Simulation summary

With r2SCAN, we obtain for the La-Cu-Ga compound LaCuGa2 (space group Cmmm) a ρλ product along the least favorable axis of 20.8 ×10⁻¹⁶ Ω m².
Calculations on the V-Rh compound V3Rh5 (space group Cmmm) with r2SCAN yield a ρλ product along the least favorable axis of 16.8 ×10⁻¹⁶ Ω m².
Calculations on Y4ZnN3 (space group P63/mmc) with r2SCAN yield a ρλ product along the least favorable axis of 170 ×10⁻¹⁶ Ω m² and a transport spin polarization of 3 %.
Calculations on the Zr-In compound Zr2In3 (space group Fdd2) with r2SCAN yield a ρλ product along the least favorable axis of 31.9 ×10⁻¹⁶ Ω m².
With r2SCAN, we obtain for the Sr-Au-Sn compound Sr6Au5Sn (space group Immm) a ρλ product along the least favorable axis of 25.2 ×10⁻¹⁶ Ω m².
Calculations on La4AsTe2S (space group P2/m) with r2SCAN+rVV10 yield a ρλ product along the least favorable axis of 43.7 ×10⁻¹⁶ Ω m².
Calculations on the Y-Ni compound Y3Ni2 (space group R-3) with r2SCAN yield a ρλ product along the least favorable axis of 30.0 ×10⁻¹⁶ Ω m².
Calculations on NbTa2Se2S4 (space group Cm) with r2SCAN+rVV10 yield a ρλ product along the least favorable axis of 924 ×10⁻¹⁶ Ω m².
Calculations on ordered In0.25Ga0.625Al0.125 (space group P-1) with r2SCAN yield a ρλ product along the least favorable axis of 11.2 ×10⁻¹⁶ Ω m².
Calculations on the Sr-La-Mg-Rh compound SrLa2MgRh (space group P4/mmm) with r2SCAN yield a ρλ product along the least favorable axis of 36.0 ×10⁻¹⁶ Ω m².
With r2SCAN, we obtain for the Au-Cu-Al compound Au2CuAl (space group C2/m) a ρλ product along the least favorable axis of 11.7 ×10⁻¹⁶ Ω m².
Calculations on TaNb4Ir5 (space group P4/mmm) with r2SCAN yield a ρλ product along the least favorable axis of 8.17 ×10⁻¹⁶ Ω m².
Calculations on the Ba-Ca-Au compound Ba8CaAu4 (space group C2/m) with r2SCAN yield a ρλ product along the least favorable axis of 55.9 ×10⁻¹⁶ Ω m² and a transport spin polarization of -7 %.
Calculations on the Ta-V-Al compound TaV2Al (space group P4/mmm) with r2SCAN yield a ρλ product along the least favorable axis of 36.9 ×10⁻¹⁶ Ω m².
Calculations on the V-Mo compound V13Mo2 (space group P-1) with r2SCAN yield a ρλ product along the least favorable axis of 12.1 ×10⁻¹⁶ Ω m² and a transport spin polarization of -12 %.
Calculations on the La-Mg-Co-Rh compound La2Mg4CoRh (space group Amm2) with r2SCAN yield a ρλ product along the least favorable axis of 30.5 ×10⁻¹⁶ Ω m² and a transport spin polarization of 11 %.
With r2SCAN, we obtain for Sc8AsSe3S4 (space group R-3m) a ρλ product along the least favorable axis of 23.8 ×10⁻¹⁶ Ω m².
Calculations on BaCaCuSb2 (barium calcium copper antimonide) (space group Cmc2_1) with r2SCAN+rVV10 yield a ρλ product along the least favorable axis of 69.4 ×10⁻¹⁶ Ω m².
With r2SCAN, we obtain for Ta2VW5 (space group I4/mmm) a ρλ product along the least favorable axis of 8.56 ×10⁻¹⁶ Ω m².
Calculations on the Au-Zn compound Au5Zn2 (space group C2/c) with r2SCAN yield a ρλ product along the least favorable axis of 16.9 ×10⁻¹⁶ Ω m².
Calculations on the Ag-Au-Zn compound Ag2Au5Zn3 (space group C2/c) with r2SCAN yield a ρλ product along the least favorable axis of 14.8 ×10⁻¹⁶ Ω m².
Calculations on BiPt2Te2 (bismuth platinum telluride) (space group P6_3/mmc) with r2SCAN+rVV10 yield a ρλ product along the least favorable axis of 21.2 ×10⁻¹⁶ Ω m².
With r2SCAN+rVV10, we obtain for ordered Ba1.5Sr0.5Ni (space group C2/m) a ρλ product along the least favorable axis of 88.2 ×10⁻¹⁶ Ω m² and a transport spin polarization of 5 %.
With r2SCAN+U, we obtain for NiBi2TeO8 (space group Cmmm) a ρλ product along the least favorable axis of 105 ×10⁻¹⁶ Ω m².
With r2SCAN+rVV10, we obtain for Ba2InSnS5 (barium indium tin sulfide) (space group Cmc2_1) a ρλ product along the least favorable axis of 311 ×10⁻¹⁶ Ω m².
With r2SCAN, we obtain for the Ni-Ru-Ga compound Ni3RuGa4 (space group P4/mmm) a ρλ product along the least favorable axis of 29.9 ×10⁻¹⁶ Ω m².
With r2SCAN, we obtain for the Zr-Ni-Rh-Zn compound ZrNiRhZn (space group I-4m2) a ρλ product along the least favorable axis of 42.8 ×10⁻¹⁶ Ω m².
Calculations on Ni3Sn2As2 (nickel tin arsenide) (space group R-3m) with r2SCAN yield a ρλ product along the least favorable axis of 13.6 ×10⁻¹⁶ Ω m².
With r2SCAN, we obtain for Zr4RhCu (space group Cmmm) a ρλ product along the least favorable axis of 22.0 ×10⁻¹⁶ Ω m².
With r2SCAN, we obtain for Pd3NiTiZr2As4 (space group Pm) a ρλ product along the least favorable axis of 161 ×10⁻¹⁶ Ω m².
Calculations on Sc5RhZn4 (space group P4/mmm) with r2SCAN yield a ρλ product along the least favorable axis of 13.2 ×10⁻¹⁶ Ω m².
With r2SCAN, we obtain for the Sc-Cu-In compound ScCu5In7 (space group Imm2) a ρλ product along the least favorable axis of 20.9 ×10⁻¹⁶ Ω m².